Calculated properties

Substitutional arsenic on the nitrogen site (AsN) in beta-silicon nitride [P6₃/m, no. 176] (uncharged As substituting for 6h N, relaxed off-site, avg. over all directions) was studied in r2SCAN + T-matrix and Boltzmann transport (remark: this method missed its lab check; may not be converged in the phonon mesh; rough, as it's largely extrapolated to long waves; this method makes the pure crystal's conductivity far too high), where its 300 K lattice thermal conductivity at a defect density of 1E21 cm-3 equals 26.7 W/(m·K).